BiCuSF2 [Cmcm], (130) face, outermost layer S, subsurface Bi, from the bulk band edges
functional: r²SCAN
conduction band minimum below the vacuum level: 3.61 eV

Mg5Se4S [Immm], Br on Se's site, site 4j at 0.5 0 0.3, in the growth that favours it most
functional: r²SCAN with HSE06 band edges
E_form at the VBM (q = +1): -1.87 eV
E_form at the VBM (q = 0): 0.81 eV